First-principles data

Within HSE06-D3(BJ)//r2SCAN+rVV10, aniline adsorbed on hydroxylated w-ZnO(0001) with 5.6 bridging OH nm⁻² (supercell area of 1.08 nm²) (remark: not checked against measurements; includes a rearrangement of the surface; the polar slab has an unscreened field) is found to have a molecular ΔE_ads (negative for binding) of -1.70 eV. IrGa2 (space group Cmcm, #63) (r2SCAN cell and atomic positions, with b > c > a) was studied in hybrid DFT (HSE06), where its (ρ₀λ)_a, constant mean free path equals 9.47 ×10⁻¹⁶ Ω m², its b-axis ρ₀λ figure of merit in the constant-mean-free-path approximation equals 62.0 ×10⁻¹⁶ Ω m², its product of bulk resistivity and electron mean free path for current along c, with constant mean free path equals 54.9 ×10⁻¹⁶ Ω m² and its resistivity-mean free path product ρλ in the constant-λ approximation (from the orientationally averaged conductivity) equals 21.4 ×10⁻¹⁶ Ω m². MoO2Cl2 adsorbed on a full inhibitor layer of benzotriazole (bound by benzotriazole + OH* → C6H4N3* + H2O; 3.6 per nm²) on amorphous Al2O3 surface with an OH density of 7.2 nm⁻² (supercell area of 1.11 nm²) was studied in transition-state theory on HSE06-D3(BJ)//r2SCAN+rVV10 (remark: not checked against measurements; one patch of a glass that a learned potential made; the slab has a lower form; with estimated vibrations), where its log10(k_des/s⁻¹) for molecular desorption at 250 °C equals 12.0 and its log10(k_des/s⁻¹) for molecular desorption at 400 °C equals 13.0. Within r2SCAN on r2SCAN+rVV10 geometries, an F atom (in C4F6; bonded to C, and to Ta of the surface; one of 2 alike) of reacted octafluorocyclobutane (split into C4F6 (on Ta) and 2 × F (on Ta)) on distorted form of the adsorbate-free c-TaN(100) surface (adsorbate coverage of 0.65 per nm²) (remark: the thin slab distorts; the surface is metastable, as it has a lower form; other products may be lower) is found to have a ground-state QTAIM charge of F of -0.69 e, a Bader charge on core-ionised F, counting the hole's positive charge of -0.02 e and a Bader electrons gained by the adsorbate upon core-hole creation (overestimates the charge transfer) of 0.67. Within DFT (r2SCAN), a complex of Li at the Al position and C at the N position in AlN (most stable configuration of each charge state) (remark: the pair may not be bound; not checked against measurements) is found to have a min eig(Pij), elastic dipole tensor, q = -3, EF − E_VBM = 0 (positive for expansion) of -11.5 eV, an intermediate principal value of the elastic dipole tensor (positive = expansive) for charge state -3, Fermi level at the VBM of 27.1 eV and a highest principal component of the elastic dipole tensor, P_max (charge state -3, Fermi level at the valence band maximum, positive for expansion of the host) of 27.1 eV. Within B3LYP-D4/C-PCM, the aqueous species Ti(OH)3–NHTi(OH)3 (before any attack on the bond shown by the dash, its lowest tautomer has a proton moved) is found to have a Ti(central)–N(leaving) bond length of 2.113 Å. Within BEEF-vdW on rev-vdW-DF2 geometries, an ordered monolayer of the phosphonic acid C8H19O3P (R-PO(OH)2 → RPO3H* + ½ H2, R = octyl) on pristine Cu(100) (2-molecule cell, 4.51 molecules/nm²) (remark: not checked against measurements) is found to have an energy of reaction per attached molecule starting from the unfunctionalised substrate and the gas (negative if downhill) of -1.75 eV and a work function Φ of the uncoated substrate of 4.73 eV. Within B3LYP-D4/C-PCM with 12 explicit outer waters, the aqueous [NbOF(OH)2(H2O)2] complex (octahedral, spin multiplicity 1) is found to have an average niobium–fluorine bond length of 1.979 Å, a mean Nb=O distance of 1.754 Å, a mean Nb–O(hydroxido) bond length of 1.940 Å, a mean Nb–O(water) bond distance of 2.324 Å, a no. of H-bonds donated to outer H₂O of 6 and a number of H-bonds accepted from outer-shell waters of 5. Within r2SCAN+rVV10, the reaction Mg-O-H* + HfCl4 → Mg-O-HfCl3* + HCl (next cycle's ligand exchange; following O-H* + MgCp2 → O-Mg(C5H5)* + CpH and then O-Mg(C5H5)* + H2O → O-Mg(OH)* + CpH; the grafted Mg is bonded to two O and one OH of the surface) on hydroxylated (101) surface of α-cristobalite SiO2, 4.9 OH nm⁻², all single silanols (surface supercell of 1.63 nm²) (remark: other bonds change too; the reference surface relaxed to a lower form) is found to have a transition-state interatomic distance of the H–Cl bond made in the reaction of 1.31 Å, a transition-state interatomic distance of the Hf–O bond made in the reaction of 1.85 Å, a transition-state interatomic distance of the O–H bond broken in the reaction of 1.81 Å, a transition-state interatomic distance of the Hf–Cl bond broken in the reaction of 3.49 Å and a lower bound on the TS imaginary frequency of 28 cm^-1. Within HSE06 on r2SCAN+rVV10 geometries, tetragonal (P42/nmc) Hf0.5Zr0.5O2 with Lu on 3.12% of the cation sites and Ta on 3.12% of the cation sites (stress-free, one quasi-random Hf15Zr15LuTaO64 cell) (remark: the same calculation in r2SCAN+rVV10 missed its lab check) is found to have a relative energy with respect to the ferroelectric Pca2_1 phase of 51.1 meV per formula unit. Within PBE0-D3(BJ), the gas-phase reaction Sn(tBu)Cl3 → SnHCl3 + Me2C=CH2 (remark: not checked against measurements) is found to have a ΔH‡ (298 K), one step of 309.6 kJ mol⁻¹ and a one-step activation entropy at 298 K and 1 bar of 0 J/(mol K). SiH3I* → SiH2I* + H* on Si-terminated TiSi(210) (b < c < a) was studied in RPBE//rev-vdW-DF2 (remark: it probably has a faster way to split), where its transition-state energy relative to the adsorbed reactant equals 0.18 eV and its transition-state energy relative to the gas-phase reactant equals -0.58 eV. Within DFT (r2SCAN), an O atom (bonded to 2 In and 1 Zn; to 3 In and 1 Zn without the defect; 3.87 Å from the defect) at interstitial H (charge -1; as a hydroxyl; nearest metals Ga at 2.5 Å, Ga at 2.6 Å, Zn at 2.6 Å, In at 2.7 Å and Ga at 2.8 Å) in a-InGaZnO4 cooled at a rate of 270 × 10¹² K/s (remark: not checked against measurements; a learned potential made the glass; it may ionize in a larger cell; metals trap two of the electrons, and in HSE06 such forms are almost never as stable as charge +1; includes a lasting rearrangement of the glass; without the cell's charged background, about 0.2 eV higher per unit of positive charge; with the core hole its sign may differ) is found to have an O 1s binding energy shift in the initial-state approximation, relative to the O mean in the pristine film of -0.13 eV and an initial-state O 1s core-level shift (CLS) from the same atom's binding energy in the pristine structure of -0.03 eV. monoclinic (P21/c) Hf0.5Zr0.5O2 (clamped to the polar phase's (011) plane at -2% biaxial strain, in its own lowest orientation, one quasi-random Hf16Zr16O64 cell) was studied in DFT (LDA) (remark: not checked against measurements), where its shortest lattice parameter of the pseudocubic cell equals 5.094 Å, its intermediate pseudocubic lattice constant equals 5.095 Å and its longest pseudocubic lattice constant equals 5.334 Å. Within transition-state theory on HSE06-D3(BJ)//r2SCAN+rVV10, the reaction O-H* + BCl3 → O-BCl2* + HCl on amorphous HfO2 surface with an OH density of 6.7 nm⁻² (1.19 nm² supercell, gas pressure 10 Pa) (remark: r2SCAN+rVV10 missed its lab check on sticking probabilities; one patch of a glass that a learned potential made; the products lie above the transition state; the saddle covers only an earlier part of the step; with estimated vibrations) is found to have a log10 of the reaction probability at 250 °C of 0.0. a 4-layer stack of H-MoTe2 in AbA BcB AbA BcB stacking (notation starts at the bottom, capitals mark anions, charge added by symmetric dual gating, carriers thermalized at 300 K, structure kept fixed) was studied in r2SCAN+rVV10 (remark: not checked against measurements; rough if the carriers fill a light pocket), where its Fermi-level offset EF − Ev at a p-type sheet carrier concentration of 3×10¹³ cm⁻² equals 0 meV, its Fermi-level offset EF − Ev at a p-type sheet carrier concentration of 1×10¹³ cm⁻² equals 23 meV, its Fermi-level offset EF − Ev at a p-type sheet carrier concentration of 0.3×10¹³ cm⁻² equals 53 meV, its Fermi level relative to the conduction band minimum at an electron density of 0.3×10¹³ cm⁻² equals -79 meV, its Fermi level relative to the conduction band minimum at an electron density of 1×10¹³ cm⁻² equals -48 meV and its Fermi level relative to the conduction band minimum at an electron density of 3×10¹³ cm⁻² equals -17 meV. ScCp adsorbed on Sc/Si-terminated ScSi(010) (axes c < a < b) was studied in rev-vdW-DF2 (remark: this method missed its lab check; the program warned about an electronic state), where its formation energy (reference species: Sc(s), CH4(g), H2(g)) equals 4.53 eV. an extra B atom in amorphous MoN (mean over cells, without zero-point energy) was studied in PBEsol on rescaled r2SCAN geometries (remark: not checked against measurements; the chain of hops may not join up in DFT; for H in metallic glasses such barriers are mostly above the measured ones; a learned potential made the glass), where its activation energy of permeation (per atom, from α-rhombohedral B) equals 1.85 eV and its activation energy of the diffusion coefficient equals 2.67 eV. the gas-phase reaction BMe2(O2CH) → BHMe2 + CO2 was studied in r2SCAN-D4//PBE0-D3(BJ) (remark: not checked against measurements), where its ΔH‡ (298 K), one step equals 125.5 kJ mol⁻¹. Within PBEsol ΔSCF on r2SCAN+rVV10 geometries, a surface W atom (bonded to H and 10 W, and to Si of the adsorbate; 0.1 Å above the adsorbate-free surface's top heavy atom) beside reacted SiH(NMe2)3 (split into C6H18N3Si (on W) and H (on W)) on pristine W(110) (adsorbate coverage of 0.88 per nm²) (remark: its lab check passed, but had no case like this; other products may be lower) is found to have a W 4f7/2 core-level binding energy relative to EF (calibrated against one experimental peak) of 31.09 eV and a W 4f7/2 binding energy shift relative to the substrate peak of -0.30 eV. the gas-phase dissociation BH(OMe) → B(OMe) + H was studied in B2GP-PLYP-D3(BJ)//ωB97X-D3(BJ) (remark: not checked against measurements), where its ΔE_diss(0 K) equals 2.38 eV. Within HSE06 at r2SCAN's lattice, a complex of a H interstitial defect and Sc at the Hf position in HfZrO4 (space group Pc, #7) (polar orthorhombic polymorph, Hf/Zr ordered in alternate (001) layers, net charge 0, local symmetry C1) is found to have a d(H–O) at the defect of 0.968 Å and a H···A distance (A = nearest acceptor faced by the defect H, here O) of 2.068 Å. Within rev-vdW-DF2, Ru(OH) on the (0001) surface of ruthenium is found to have a shortest Ru_ads–Ru_surf distance of 2.36 Å, an internal Ru-O bond length of the adsorbate of 1.88 Å and an internal O-H bond length of the adsorbate of 0.98 Å. Ti at the Al position in zinc blende AlP ([defect] = 1×10²⁰ cm⁻³, q = +1, ignoring scattering from mobile carriers) was studied in PBEsol (partly with r2SCAN force constants) + T-matrix and Boltzmann transport (remark: the same calculation in r2SCAN missed its lab check on dopants that give free carriers), where its lattice thermal conductivity at 300 K with defect scattering from the mass difference only equals 69.5 W/m-K.